Computed values

Within HSE03, Zn at the In position (Zn(In)) in tetragonal CuIn2O4 [I41/amd] (1/8 substitution) is found to have a M_tot per cell of 5 μB and a maximum atom-resolved spin moment of 0.855 μB.
Within PBE+D3(BJ), a sheet of LaBiO2I2 [P4mm] (2 layers) is found to have an average nearest-neighbour interatomic distance of 2.725 Å, a z_max − z_min of the atomic positions of 15.27 Å and an avg. interlayer spacing of 9.100 Å.
the tetragonal MnSn2 (101) surface [I4/mcm] (d_slab = 8.2 Å) was studied in LDA, where its electronic density of states near the Fermi level (within about 0.2 eV) equals 0.708 states/eV per atom, its spin polarization ratio near the Fermi energy equals -15.84 % and its maximum atom-resolved spin moment equals 2.499 μB.
Within r2SCAN+rVV10, a sheet of Janus SnSSe [P3m1] (3 layers) (remark: doubtful) is found to have an ionization potential (IP) of 6.7 eV.